Computed values

crystal	space group	system	method	remark	result
rhombohedral Ir3 La1	R-3m	+2% uniaxial strain along [1-100]	vdW-DF-cx	doubtful: the cells may differ in a second way, such as a distortion that only some of them made, so their differences needn't come from the stated change	density of states within about 0.4 eV of the Fermi level 0.893 states/eV per atom
Sn2Cd4Se3Te3	Cm	-	DFT-PBEsol	-	density of states within about 0.4 eV of the Fermi level 0.176 states/eV per atom
delta-MoN	P63mc	+2.25% uniaxial strain along [0001], other dimensions held	DFT (LDA)	-	density of states within about 0.4 eV of the Fermi level 0.434 states/eV per atom
orthorhombic Cr1 Fe2 O4	Imma	-	vdW-DF-cx	-	density of states within about 0.4 eV of the Fermi level 0.635 states/eV per atom; spin polarisation near the Fermi level -14.95 %; largest spin moment on one atom 3.542 μB
rhombohedral Ni1 Pt1	R-3m	no spin	DFT (LDA)	doubtful	density of states within about 0.4 eV of the Fermi level 1.819 states/eV per atom
γ-Ni	-	spins alternating (111) planes	DFT (LDA)	doubtful: the average over energy may be far from the value at the Fermi level itself, and can even change the other way	density of states within about 0.4 eV of the Fermi level 2.101 states/eV per atom
tetragonal Hf1 O4 V1	I-4m2	no spin	RPBE	doubtful	density of states within about 0.4 eV of the Fermi level 0.612 states/eV per atom
rock salt YS	-	-	DFT-r2SCAN	-	density of states within about 0.4 eV of the Fermi level 0.413 states/eV per atom
rhombohedral Al7 Au3 Gd1	R-3c	-	DFT-PBE	-	density of states within about 0.4 eV of the Fermi level 0.352 states/eV per atom; spin polarisation near the Fermi level -39.76 %; largest spin moment on one atom 6.989 μB
trigonal N3 Ti2 Zr1	P-3m1	-	DFT (LDA)	-	density of states within about 0.4 eV of the Fermi level 0.374 states/eV per atom
TaNbCo4	P-6m2	+1.6% biaxial strain in the (0001) plane, other dimensions held	DFT-PBE	-	density of states within about 0.4 eV of the Fermi level 1.510 states/eV per atom; spin polarisation near the Fermi level -11.28 %; largest spin moment on one atom 1.046 μB; mean in-plane stress, positive in tension 7.516 GPa
trigonal Hf1 N4 Zr3	P-3m1	P-3m1 order with 12% unlike pairs	DFT-r2SCAN	-	density of states within about 0.4 eV of the Fermi level 0.252 states/eV per atom; energy relative to the P-3m1 order with 25% unlike pairs 0.867 meV/atom
tetragonal S3 W1	P-421m	-	DFT-PBEsol	doubtful	density of states within about 0.4 eV of the Fermi level 0.524 states/eV per atom
orthorhombic Mo1 Re1 S4	Pmma	-	DFT (LDA)	-	density of states within about 0.4 eV of the Fermi level 0.410 states/eV per atom
trigonal C4 Nb3 Ta3 Ti2	P3m1	-1.5% uniaxial strain along [0001], other dimensions held	optB88-vdW	-	density of states within about 0.4 eV of the Fermi level 0.573 states/eV per atom; energy relative to the unstrained cell 3.808 meV/atom; uniaxial stress, positive in tension -6.416 GPa
monoclinic Ag1 Co6 Nb3 W3	Cm	-	DFT-r2SCAN	-	density of states within about 0.4 eV of the Fermi level 1.002 states/eV per atom
monoclinic Mo2 N3 Zr1	C2/m	on the lattice of ZrNb2N3	DFT-PBE	-	density of states within about 0.4 eV of the Fermi level 0.600 states/eV per atom
monoclinic C3 Ta2 Zr1	P21/m	-1% uniaxial strain along [001]	DFT-r2SCAN	-	density of states within about 0.4 eV of the Fermi level 0.270 states/eV per atom; energy relative to the unstrained cell 1.691 meV/atom; uniaxial stress, positive in tension -4.712 GPa
tetragonal Ag1 Au1 Ti6	P4/mmm	P4/mmm order with 33% unlike pairs	DFT-PBE	-	density of states within about 0.4 eV of the Fermi level 1.583 states/eV per atom; energy relative to the Fm-3m order 1.911 meV/atom
cubic Hg3 Mn4 Pd1	Im-3m	-	WC	doubtful: the average over energy may be far from the value at the Fermi level itself, and can even change the other way	density of states within about 0.4 eV of the Fermi level 0.624 states/eV per atom
cubic Cu3 Li1 O2	Pn-3m	-	DFT (LDA)	-	density of states within about 0.4 eV of the Fermi level 0.738 states/eV per atom
Ba3Ag2	R-3	-2% uniaxial strain along [11-20]	DFT-PBEsol	-	density of states within about 0.4 eV of the Fermi level 0.910 states/eV per atom; energy relative to the unstrained cell 1.064 meV/atom; uniaxial stress, positive in tension -0.403 GPa
trigonal S5 Se3 V1 W3	P3m1	-	rev-vdW-DF2	-	density of states within about 0.4 eV of the Fermi level 0.206 states/eV per atom; spin polarisation near the Fermi level -10.64 %; largest spin moment on one atom 0.710 μB
cubic Fe1 Ga4	Im-3m	-	DFT-PBE	doubtful	density of states within about 0.4 eV of the Fermi level 0.782 states/eV per atom; highest zone-centre vibration of the computed cell 319.5 cm⁻¹
orthorhombic Ga4 Na9	Cmcm	at 2 GPa	DFT-r2SCAN	doubtful	density of states within about 0.4 eV of the Fermi level 0.356 states/eV per atom
MnFe4B2P	I4/mcm	-	DFT-PBEsol	-	density of states within about 0.4 eV of the Fermi level 0.849 states/eV per atom; spin polarisation near the Fermi level -25.18 %; largest spin moment on one atom 1.891 μB
VO2(B)	C2/m	+1.6% biaxial strain in the (001) plane	DFT-PBE	-	density of states within about 0.4 eV of the Fermi level 0.427 states/eV per atom; spin polarisation near the Fermi level 93.64 %; largest spin moment on one atom 0.844 μB; energy relative to the unstrained cell 5.551 meV/atom; mean in-plane stress, positive in tension 4.681 GPa
rhombohedral La3 Rh2	R-3	-	DFT-PBEsol	-	density of states within about 0.4 eV of the Fermi level 0.804 states/eV per atom
monoclinic Hf2 O8 Ti1 V1	C2/m	-	DFT-PBEsol	doubtful	density of states within about 0.4 eV of the Fermi level 0.263 states/eV per atom; spin polarisation near the Fermi level 96.55 %
monoclinic Se1 Te7 W4	Pm	-	PBE+D3(BJ)	-	density of states within about 0.4 eV of the Fermi level 0.288 states/eV per atom
ThB12	Fm-3m	-	r²SCAN+rVV10	-	density of states within about 0.4 eV of the Fermi level 0.122 states/eV per atom
trigonal S3 Se1 Sn4 Te4	P3m1	+1.8% shear strain between [11-20] and [1-100]	PBE+D3(BJ)	doubtful: the average over energy may be far from the value at the Fermi level itself, and can even change the other way	density of states within about 0.4 eV of the Fermi level 0.395 states/eV per atom